{"formula": "MgGa3", "sg": "I4/mmm", "xc": "BEEF-vdW", "average DOS within approximately ±0.4 eV of the Fermi level [states/eV per atom]": 0.360}
{"formula": "Al₆PdCa", "sg": "P4/mmm", "xc": "optB88-vdW", "average DOS within approximately ±0.4 eV of the Fermi level [states/eV per atom]": 0.288}
{"formula": "In5Ga2N7", "sg": "I-4m2", "case": "Sn substituting for In (site 1 of 3), 20% Sn", "xc": "r²SCAN", "unit-cell edge length a [Å]": 3.442, "unit-cell parameter c [Å]": 34.18, "mean distance between the dopant and its 4 nearest neighbours [Å]": 2.129, "relative change in volume per atom [%]": 1.143}
{"formula": "MoNbSe₂Te₂", "sg": "P-6m2", "case": "Bi incorporated on the Te sublattice (BiTe), site fraction 1/8", "xc": "SCAN", "remark": "doubtful: the cells may differ in a second way, such as a distortion that only some of them made, so their differences needn't come from the stated change", "average DOS within approximately ±0.4 eV of the Fermi level [states/eV per atom]": 0.558}
{"formula": "ZnCN2", "sg": "R-3m", "xc": "vdW-DF2", "m_e* [mₑ]": 0.59}
{"formula": "Cu₂YbLiP₂(10-10)", "sg": "P-3m1", "case": "film thickness 13.6 Å", "xc": "r²SCAN", "surface formation energy [J m-2]": 1.61}
{"formula": "AlPt₂Mn", "case": "slab model of the (110) surface, thickness: approx. 12 Å", "xc": "GGA-PBEsol", "remark": "not the ground state", "average DOS within approximately ±0.2 eV of the Fermi level [states/eV per atom]": 0.444, "spin polarization P close to the Fermi level [%]": -19.41, "largest on-site spin moment [μB]": 4.201}
{"formula": "Rh₃Hf₂Y", "sg": "P4/mmm", "case": "neutral Y vacancy (VY), 24-atom simulation cell", "xc": "HLE17", "average DOS within approximately ±0.4 eV of the Fermi level [states/eV per atom]": 0.709}